Simulation summary

With r²SCAN+rVV10, we obtain for MgCp2 adsorbed on bare monoclinic HfO2(001) (coverage 0.95 per nm², intact) (remark: partly dissociated, with a bond stretched by over 18%; the surface is metastable, as it has a lower form; a bond of the surface opens) a deformation energy of the surface of 1.19 eV, a deformation energy of the adsorbate of 2.26 eV, an interaction energy of the deformed adsorbate and surface of -6.38 eV and a nonlocal dispersion term of the adsorption energy of -0.74 eV.